DFT results

reaction of InCl3 with HBr to form InBrCl2 and HCl in the gas phase by ωB97M-V//ωB97X-D3(BJ) (remark: this method missed its lab check on activation energies) => ΔH‡ (298 K, singlet path, vs. separated reactants) -16.0 kJ/mol
gas-phase oxidative addition Cu(hfac) + CH3CH2I → Cu(C2H5)(hfac)I, hfac: hexafluoroacetylacetonate by PW6B95-D3(BJ)//ωB97X-D3(BJ) (remark: the same calculation in ωB97M-V missed its lab check on activation energies; backside and radical paths weren't searched) => ΔH‡ (298 K, singlet path, vs. separated reactants) -44.2 kJ/mol